According to r2SCAN meta-GGA, CuAlTe2 in I-42d has a mean surface energy of the equilibrium shape of 0.42 J/m², a share of the equilibrium shape on its main form of face of 41 %, a flatness of the equilibrium shape of 1, an elongation of the equilibrium shape of 1.22, a sphericity of the equilibrium shape of 0.92 and a formation energy of a 5 nm particle of -0.330 eV per atom.